[ωB97M-V//ωB97X-D3(BJ)] gas-phase dissociative ionization e⁻ + ScCl2(NMe2) → ScCl(NMe2)⁺ + Cl + 2 e⁻ (remark: not checked against measurements): thermochemical threshold energy at 0 K = 11.40 eV
[r2SCAN-D4//ωB97X-D3(BJ)] gas-phase dissociative ionization e⁻ + NbCl5(NHMe2) → NbCl5 + HNMe2⁺ + 2 e⁻ (remark: not checked against measurements): thermochemical threshold energy at 0 K = 9.07 eV
[r2SCAN-D4//ωB97X-D3(BJ)] gas-phase dissociative ionization e⁻ + Mg(NH2)(NHtBu) → Mg(NH2)⁺ + NHtBu + 2 e⁻ (remark: not checked against measurements): thermochemical threshold energy at 0 K = 10.25 eV
[ωB97M-V//ωB97X-D3(BJ)] gas-phase ion-pair formation e⁻ + Ni(OH)(dmamp) → Ni(OH)⁻ + dmamp⁺ (rearranged) + e⁻, dmamp: 1-dimethylamino-2-methyl-2-propoxo (remark: not checked against measurements; a ground state's spin is unsure): thermochemical threshold energy at 0 K = 8.11 eV
[CCSD(T)//ωB97X-D3(BJ)] the gas-phase dissociative electron attachment e⁻ + AlH(NiPr2) → AlH + NiPr2⁻ (remark: not checked against measurements): thermochemical threshold energy at 0 K = 1.61 eV
[r2SCAN-D4//ωB97X-D3(BJ)] the gas-phase dissociative electron attachment e⁻ + BCl2(hfac) → BCl2 + hfac⁻, hfac: hexafluoroacetylacetonato (remark: not checked against measurements): thermochemical threshold energy at 0 K = 1.24 eV
[r2SCAN-D4//ωB97X-D3(BJ)] gas-phase dissociative ionization e⁻ + MeSH → SMe⁺ (rearranged) + H + 2 e⁻, parent molecule: methanethiol (remark: not checked against measurements): thermochemical threshold energy at 0 K = 11.53 eV
[PBE0-D3(BJ)//ωB97X-D3(BJ)] gas-phase ion-pair formation e⁻ + AsH2(SMe) → AsH2⁻ + SMe⁺ (rearranged) + e⁻ (remark: not checked against measurements): thermochemical threshold energy at 0 K = 9.29 eV
[B2GP-PLYP-D3(BJ)//ωB97X-D3(BJ)] gas-phase dissociative electron attachment e⁻ + NbO(OH)(OiPr)2 → NbO(OH)(OiPr) + OiPr⁻ (remark: not checked against measurements): thermochemical threshold energy at 0 K = 3.09 eV
[CCSD(T)//ωB97X-D3(BJ)] polar dissociation of an isolated MoO2Cl2(OH2) molecule to MoO2Cl(OH2)⁺ and Cl⁻ by electron impact (remark: not checked against measurements; some of this molecule's thresholds have a large triples correction): thermochemical threshold energy at 0 K = 7.78 eV
[r2SCAN-D4//ωB97X-D3(BJ)] C2H4⁺ + Cr(CO)4 + 2e⁻ fragmentation channel of gas-phase Cr(C2H4)(CO)4 under electron impact (remark: not checked against measurements): thermochemical threshold energy at 0 K = 11.68 eV
[B2GP-PLYP-D3(BJ)//ωB97X-D3(BJ)] gas-phase dissociative ionization e⁻ + TiPh(OMe)3 → TiPh(OMe)2⁺ (rearranged) + OCH3 + 2 e⁻ (remark: not checked against measurements): thermochemical threshold energy at 0 K = 10.59 eV